Calculated properties

PBE0-D3(BJ) on r²SCAN+rVV10 geometries gives one He atom in amorphous SiO2 of low density (remark: not checked against measurements; the glass is a bond-switching model; in some cells what the saddle joins is unconfirmed, or the top is approximate, as no saddle converged) a barrier to permeation (highest point of the easiest path through the glass, relative to the free gas, median over 5 cells) of -0.02 eV and a barrier to diffusion (highest point of the easiest path through the glass, relative to the lowest site, median over 5 cells) of 0.03 eV.